[rev-vdW-DF2 on r2SCAN+rVV10 geometries] La2Si2O7 with an amorphous structure, reaction La-O + NH3 → La-NH2 + H-O of one molecule with one La-O bond, for cleavage of one typical La–O bond of length 2.64 Å, La center bound to 8 O, departing O bound to 1 Si and 3 La, angles at O of 94°, 98° and 113° to the bond (remark: not checked against measurements; a learned potential made the glass; the search is unsure in glasses with a metal): energy of the molecule beside the bond before it reacts (relative to the free gas and the empty glass) = 0.27 eV
[LAK on r2SCAN geometries] wurtzite CdS (P63mc) with Br on 1.39% of the S sites (2.8×10²⁰ cm⁻³), periodic array of neutral dopants, at the undoped r2SCAN+rVV10 lattice, no spin-orbit coupling (remark: not checked against measurements): Fermi level above the conduction band edge = 0.620 eV
[PBEsol on r2SCAN+rVV10 geometries] short-circuited CoAl/PbZr0.5Ti0.5O3/CoAl (001) heterostructure with Co-terminated CoAl and with PbZr0.5Ti0.5O3 in the tetragonal P4mm phase, 17 cation planes thick, ending in (Zr,Ti)O2, ordered alloy, CsCl-type CoAl strained to fit the film, abrupt single-domain model (remark: the same calculation in HSE06 missed its lab check; sensitive to spin; a band edge is near the Fermi level in r2SCAN+rVV10, so carriers may spill into the film): electron barrier (interface that the polarization points away from) = 1.15 eV, electron barrier (interface that the polarization points toward) = 0.01 eV, hole barrier (interface that the polarization points away from) = 1.26 eV, hole barrier (interface that the polarization points toward) = 2.40 eV
[DFT (PBEsol)] wurtzite Al0.75Sc0.25N with Si on 4.17% of the cation sites and C on 4.17% of the anion sites, unstressed, one Al34Sc12Si2C2N46 SQS, uniform polarity inversion across the flat-layer hexagonal state (remark: not checked against measurements): switching barrier = 113.2 meV per formula unit, energy of the reversed state relative to the start, with the dopants left in place = 38.8 meV per formula unit, spontaneous polarization (half the charge switched along c) = 117.0 μC/cm²
[r2SCAN on HSE06 geometries] monoclinic ZrO2, germanium-titanium pair (Ge_Zr–Ti_Zr), charge +1, spin 1/2, about C1 symmetry, nucleus: Ti with 7 O at 1.84 to 2.44 Å, part of the defect, 2.02 Å from the atom with the most spin (remark: transition-metal guests' couplings missed their lab check; a lower, rearranged state exists; in a test radical the isotropic part was over 25% off the all-electron value): isotropic ⁴⁷Ti hyperfine coupling a = 5.60 MHz, axial ⁴⁷Ti hyperfine coupling b (A∥ = a + 2b) = -0.28 MHz
[HISS] interstitial O near the interface of HfO2/SiO2 on Si0.75Ge0.25(001) strained to Si, 0.0 Å into the Si0.75Ge0.25 from interface 1, the upper (001) face of Si0.75Ge0.25 against SiO2, bonded to 2 Si at charge 0, bonded to 2 Si at charge -2 (remark: one site in one model; one charge is only metastable; its rebonding leaves an atom further out short of a bond; the defect moves or rebonds away from this site; not converged with the cell's size; the same calculation in HSE06 missed its lab check): transition level above valence band of Si0.75Ge0.25 (0/-1) = 3.43 eV, transition level above valence band of Si0.75Ge0.25 (0/-2) = 2.37 eV
[RPBE//rev-vdW-DF2] reaction Si3H8* → SiH3SiH2* + SiH3* on Ni/Si-terminated NiSi(111) precovered with 1.9 (EtCp) per nm², simulation cell of 1.54 nm² in the surface plane (remark: not checked against measurements): reaction energy (each species adsorbed separately) = -1.74 eV
[transition-state theory on HSE06-D3(BJ)//r2SCAN+rVV10] a-SiO2 with 4.1 Si-CH3 groups/nm², etch step (*O)2Si(CH3)2 + HF(g) + NH3(g) → (*O)SiF(CH3)2 + *OH + NH3(g) (HF breaking the Si-O back bond, with NH3 as the proton's relay), site: Si, initial bonds: O 1.64 Å, O 1.65 Å, C 1.84 Å, C 1.85 Å, bond broken: 1.64 Å, cell area: 1.45 nm² (remark: r2SCAN+rVV10 missed its lab check on barriers; may include the release of crowding strain; one patch of a glass that a learned potential made; one site of one small amorphous model): log10 of the rate constant of crossing the barrier in s⁻¹ (from the adsorbed state, 25 °C) = -7.0, log10 of the rate constant of crossing the barrier in s⁻¹ (from the adsorbed state, 250 °C) = 0.6, log10 of the rate constant of crossing the barrier in s⁻¹ (from the adsorbed state, 600 °C) = 4.6
[optB88-vdW//rev-vdW-DF2] CNH adsorbed on Al-terminated D023-ZrAl3(110) (remark: the same calculation in rev-vdW-DF2 missed its lab check): formation energy (against CH4(g), NH3(g) and H2(g)) = 1.88 eV
[harmonic transition-state theory on optB88-vdW//rev-vdW-DF2] reaction Sc(MeCp)3* → Sc(MeCp)2* + (MeCp)* on Al/Sc-terminated Al3Sc(111) precovered with 3.4 C2H5 per nm², simulation cell of 2.03 nm² in the surface plane (remark: the same calculation in rev-vdW-DF2 missed its lab check on clean surfaces' barriers; the barrier may be too high, as the path starts above the reactants' lowest state; only an estimate, as no saddle converged; may be too fast, as any rise to the separated fragments isn't counted): log10 of the reaction probability per collision from the gas (300 °C, if the layer doesn't block it) = -9.9
[rev-vdW-DF2//r2SCAN+rVV10] H-covered InN(0001), reaction H* + H* → H2(g) (recombinative desorption) at two neighbouring top atoms (In-H and In-H), H on three top atoms in four, 1.30 nm² cell (remark: r2SCAN+rVV10 missed its lab check on barriers; its electronic state is in doubt): reverse barrier (from the adsorbed products) = 0.63 eV
[r2SCAN+rVV10 on r2SCAN geometries] clean Cu(110) surface after addition of 8.4 Br/nm², recoil ejection of Br from the surface, PKA: outermost Br with 2 Br–Cu bonds to the surface, direction: outward normal, cell: 0.72 nm², temperature: 0 K (remark: the same calculation in r2SCAN missed its lab check on differences between elements' cohesive energies): frozen-atom removal energy (to take neutral Br far away with every atom frozen) = 3.22 eV